| Compound | Symmetry | Method | Result |
|---|---|---|---|
| Ca2MnSbO6 | P2_1/m | r²SCAN+U | average vibrational frequency of the calcium atoms 215 cm⁻¹; average vibrational frequency of the manganese atoms 262 cm⁻¹; average vibrational frequency of the antimony atoms 248 cm⁻¹; average vibrational frequency of the oxygen atoms 420 cm⁻¹ |
| Tb3Cu3Sb4 | I-43d | DFT-r2SCAN | average vibrational frequency of the terbium atoms 94 cm⁻¹; average vibrational frequency of the copper atoms 154 cm⁻¹; average vibrational frequency of the antimony atoms 125 cm⁻¹ |
| Sr2AuBi | Fm-3m | r²SCAN+rVV10 | average vibrational frequency of the strontium atoms 99 cm⁻¹; average vibrational frequency of the gold atoms 33 cm⁻¹; average vibrational frequency of the bismuth atoms 70 cm⁻¹ |
| GdVO4 | P4/nbm | DFT-r2SCAN | average vibrational frequency of the gadolinium atoms 128 cm⁻¹; average vibrational frequency of the vanadium atoms 394 cm⁻¹; average vibrational frequency of the oxygen atoms 435 cm⁻¹ |
| Y6SbO12 | R-3 | DFT-r2SCAN | average vibrational frequency of the yttrium atoms 172 cm⁻¹; average vibrational frequency of the antimony atoms 236 cm⁻¹; average vibrational frequency of the oxygen atoms 400 cm⁻¹ |
| CaRh2O4 | Fd-3m | DFT-r2SCAN | average vibrational frequency of the calcium atoms 231 cm⁻¹; average vibrational frequency of the rhodium atoms 248 cm⁻¹; average vibrational frequency of the oxygen atoms 472 cm⁻¹ |
| LiTa3O8 | C2/c | DFT-r2SCAN | average vibrational frequency of the lithium atoms 270 cm⁻¹; average vibrational frequency of the tantalum atoms 176 cm⁻¹; average vibrational frequency of the oxygen atoms 466 cm⁻¹ |
| LiSrPO4 | P6_1 | DFT-r2SCAN | average vibrational frequency of the lithium atoms 449 cm⁻¹; average vibrational frequency of the strontium atoms 131 cm⁻¹; average vibrational frequency of the phosphorus atoms 642 cm⁻¹; average vibrational frequency of the oxygen atoms 491 cm⁻¹ |
| RbVOF3 | Pbam | r²SCAN+U | average vibrational frequency of the rubidium atoms 76 cm⁻¹; average vibrational frequency of the vanadium atoms 353 cm⁻¹; average vibrational frequency of the oxygen atoms 407 cm⁻¹; average vibrational frequency of the fluorine atoms 291 cm⁻¹ |
| Ni2Co(PO4)2 | P2_1 | r²SCAN+U | average vibrational frequency of the nickel atoms 215 cm⁻¹; average vibrational frequency of the cobalt atoms 201 cm⁻¹; average vibrational frequency of the phosphorus atoms 635 cm⁻¹; average vibrational frequency of the oxygen atoms 523 cm⁻¹ |
| Bi2MgTiO6 | R3 | DFT-r2SCAN | average vibrational frequency of the bismuth atoms 96 cm⁻¹; average vibrational frequency of the magnesium atoms 326 cm⁻¹; average vibrational frequency of the titanium atoms 316 cm⁻¹; average vibrational frequency of the oxygen atoms 391 cm⁻¹ |
| Cu2SnS3 | Cc | DFT-r2SCAN | average vibrational frequency of the copper atoms 112 cm⁻¹; average vibrational frequency of the tin atoms 133 cm⁻¹; average vibrational frequency of the sulfur atoms 257 cm⁻¹ |
| SrRuO3 | C2/m | DFT-r2SCAN | average vibrational frequency of the strontium atoms 144 cm⁻¹; average vibrational frequency of the ruthenium atoms 274 cm⁻¹; average vibrational frequency of the oxygen atoms 449 cm⁻¹ |
| melilite-type Ba2MnSi2O7 | - | r²SCAN+U | average vibrational frequency of the barium atoms 102 cm⁻¹; average vibrational frequency of the manganese atoms 202 cm⁻¹; average vibrational frequency of the silicon atoms 581 cm⁻¹; average vibrational frequency of the oxygen atoms 459 cm⁻¹ |
| NiAlCr4S8 | F-43m | DFT-r2SCAN | average vibrational frequency of the nickel atoms 168 cm⁻¹; average vibrational frequency of the aluminum atoms 317 cm⁻¹; average vibrational frequency of the chromium atoms 232 cm⁻¹; average vibrational frequency of the sulfur atoms 282 cm⁻¹ |
| Cs3B6H12Se4Br | P6_3mc | DFT-r2SCAN | average vibrational frequency of the cesium atoms 49 cm⁻¹; average vibrational frequency of the boron atoms 595 cm⁻¹; average vibrational frequency of the hydrogen atoms 1351 cm⁻¹; average vibrational frequency of the selenium atoms 167 cm⁻¹; average vibrational frequency of the bromine atoms 68 cm⁻¹ |
| Sn3As4 | P-43m | r²SCAN+rVV10 | average vibrational frequency of the tin atoms 130 cm⁻¹; average vibrational frequency of the arsenic atoms 154 cm⁻¹ |
| ZnAlCrS4 | Imma | DFT-r2SCAN | average vibrational frequency of the zinc atoms 151 cm⁻¹; average vibrational frequency of the aluminum atoms 285 cm⁻¹; average vibrational frequency of the chromium atoms 242 cm⁻¹; average vibrational frequency of the sulfur atoms 279 cm⁻¹ |
| Mg(BF4)2 | C2/m | r²SCAN+rVV10 | average vibrational frequency of the magnesium atoms 336 cm⁻¹; average vibrational frequency of the boron atoms 904 cm⁻¹; average vibrational frequency of the fluorine atoms 365 cm⁻¹ |
| alpha-BeSO4 | - | DFT-r2SCAN | average vibrational frequency of the beryllium atoms 660 cm⁻¹; average vibrational frequency of the sulfur atoms 712 cm⁻¹; average vibrational frequency of the oxygen atoms 557 cm⁻¹ |
| CrReO4 | C2/m | r²SCAN+U | average phonon wavenumber 419 cm⁻¹; Debye temperature θ_D from the average phonon frequency 804 K; maximum phonon gap 43 cm⁻¹; zero-point energy 77.9 meV per atom; isochoric specific heat capacity (298 K) 0.351 kJ/(kg K) |
| BiSe2 | C2/m | r²SCAN+rVV10 | average vibrational frequency of the bismuth atoms 72 cm⁻¹; average vibrational frequency of the selenium atoms 132 cm⁻¹ |
| rutile-type MnF2 | - | r²SCAN+U | average vibrational frequency of the manganese atoms 200 cm⁻¹; average vibrational frequency of the fluorine atoms 260 cm⁻¹ |
| K2PO3F | Pnma | DFT-r2SCAN | average vibrational frequency of the potassium atoms 126 cm⁻¹; average vibrational frequency of the phosphorus atoms 627 cm⁻¹; average vibrational frequency of the oxygen atoms 462 cm⁻¹; average vibrational frequency of the fluorine atoms 309 cm⁻¹ |
| matlockite-type PbBrF | - | DFT-r2SCAN | average vibrational frequency of the lead atoms 63 cm⁻¹; average vibrational frequency of the bromine atoms 90 cm⁻¹; average vibrational frequency of the fluorine atoms 203 cm⁻¹ |
| Sn3O4 | P2_1/c | r²SCAN+rVV10 | average vibrational frequency of the tin atoms 165 cm⁻¹; average vibrational frequency of the oxygen atoms 433 cm⁻¹ |
| Ba2GeTe5 | Cm | r²SCAN+rVV10 | average vibrational frequency of the barium atoms 64 cm⁻¹; average vibrational frequency of the germanium atoms 173 cm⁻¹; average vibrational frequency of the tellurium atoms 86 cm⁻¹ |
| BiIn2SbTe4 | P2/m | r²SCAN+rVV10 | average vibrational frequency of the bismuth atoms 63 cm⁻¹; average vibrational frequency of the indium atoms 68 cm⁻¹; average vibrational frequency of the antimony atoms 76 cm⁻¹; average vibrational frequency of the tellurium atoms 83 cm⁻¹ |
| SbSe2 | C2/m | r²SCAN+rVV10 | average vibrational frequency of the antimony atoms 101 cm⁻¹; average vibrational frequency of the selenium atoms 132 cm⁻¹ |
| Er2OS2 | P21/c | DFT-r2SCAN | average vibrational frequency of the erbium atoms 121 cm⁻¹; average vibrational frequency of the oxygen atoms 431 cm⁻¹; average vibrational frequency of the sulfur atoms 240 cm⁻¹ |
| Pb2Cu(BO3)2 | P21/c | DFT-r2SCAN | average vibrational frequency of the lead atoms 78 cm⁻¹; average vibrational frequency of the copper atoms 216 cm⁻¹; average vibrational frequency of the boron atoms 876 cm⁻¹; average vibrational frequency of the oxygen atoms 460 cm⁻¹ |
| Ag2CuInS4 | I-4 | DFT-r2SCAN | average vibrational frequency of the silver atoms 83 cm⁻¹; average vibrational frequency of the copper atoms 143 cm⁻¹; average vibrational frequency of the indium atoms 116 cm⁻¹; average vibrational frequency of the sulfur atoms 242 cm⁻¹ |